First-principles data

- ZrFeBC (#129): MACE-MPA-0 (machine-learned potential) (remark: not the ground state) bulk modulus 185 GPa
- Ta3Au2 (#139): MACE-MPA-0 (machine-learned potential) bulk modulus 198 GPa
- TiCoCu (#107): MACE-MPA-0 (machine-learned potential) bulk modulus 172 GPa
- Ag9NTe3 (#221): PBEsol bulk modulus 80 GPa
- SrV2MoO8 (#12): MACE-MPA-0 (machine-learned potential) bulk modulus 71 GPa
- ScRhSnAl4 (P4/mmm): HSE06 bulk modulus 105 GPa
- Sr3Ta2TiO9 (P-3m1): MACE-MPA-0 (machine-learned potential) bulk modulus 172 GPa
- TaSn3SSe7 (#156): rVV10 bulk modulus 36 GPa
- MoCoGe (Pnma): PET-OMat-S (machine-learned potential) bulk modulus 212 GPa
- MnAg2Ga (#123): PET-OMat-S (machine-learned potential) bulk modulus 84 GPa
- Ru2Co4Ag (#160): MACE-MPA-0 (machine-learned potential) bulk modulus 192 GPa
- CoGaAl2 (#63): MACE-MPA-0 (machine-learned potential) bulk modulus 120 GPa
- Ir5InAl4 (P4/mmm): PET-OMAD-S (machine-learned potential) bulk modulus 212 GPa
- BaPbBr (R-3m): r2SCAN+D3(BJ) bulk modulus 30 GPa
- ZnZrPd2 (#194), keeping the MgZrPd2 lattice: PBEsol bulk modulus 121 GPa
- Pd8Si2Bi (C2/m): SevenNet-0 (machine-learned potential) (remark: doubtful: it relaxed to a cell whose proportions differ from the given one's by over 8%) bulk modulus 117 GPa
- CsRbPtH4 (#119): PBEsol bulk modulus 14 GPa
- LuHgSn2 (P4/nmm): PET-OMAD-S (machine-learned potential) bulk modulus 65 GPa
- MgCo2Sn (#123): PBEsol bulk modulus 144 GPa
- TiWPt2Si2 (#11): PET-OMat-S (machine-learned potential) bulk modulus 213 GPa
- CsGeSbI6 (#149): MACE-MPA-0 (machine-learned potential) bulk modulus 8 GPa
- KAgC2 (#131): PET-OMAD-S (machine-learned potential) bulk modulus 28 GPa
- Ru2Pt4CoCu (#21): PBEsol bulk modulus 274 GPa
- HfSnPt2S8 (P2/m): rVV10 bulk modulus 47 GPa